First-principles data

Compound; Space group; System; Method; Defect formation energy at the valence band maximum (q = +1) [eV]; Defect formation energy at the valence band maximum (q = 0) [eV]; Defect formation energy at the valence band maximum (q = -1) [eV]
K3Au3Sb2; R-3m; interstitial H, in the growth that favours it most; r2SCAN+rVV10 with HSE06 band edges; 0.74; 1.76; 2.90